Calculated properties

* HfZrTiN3 in I4mm, No. 107: PET-OMat-S (machine-learned potential) second-order elastic constant C44 108.2 GPa, Poisson's ratio (Voigt–Reuss–Hill average) 0.266
* Bi2Sb4Te6Se3, atomically thin sheet: PBE (remark: doubtful: it includes the strain energy of another functional's geometry) formation energy from the elements -0.19 eV atom⁻¹
* B2 TiOs in Pm-3m, No. 221: PBEsol lattice constant a 3.061 Å [observed: a = 3.07 Å (CsCl type)]
* Heusler MnCo2Si, (110) facet, 7.8 Å thick film: PBE magnetic moment 1.08 μ_B/atom